Crystal & Space group & System & Theory & Remark & Result \\
\hline
Fe$_6$MnGe & P-6m2, #187 & +3.6% uniaxial strain parallel to [11-20] & HSE & doubtful: the cells may differ in a second way, such as a distortion that only some of them made, so their differences needn't come from the stated change & density of states within about 0.2 eV of the Fermi energy 0.299 states/eV per atom \\
ReO3-type ScF$_3$ & - & -1% uniaxial strain parallel to [110] & GGA-PBEsol & - & static k value 8.1 \\
GaKGeO$_4$ & I-4, #82 & - & r²SCAN & - & formation energy -2.02 eV per atom \\
PtFe$_7$ & Pmmm, #47 & - & vdW-DF-C09 & doubtful: it includes the strain energy of another functional's geometry & formation energy 0.01 eV per atom \\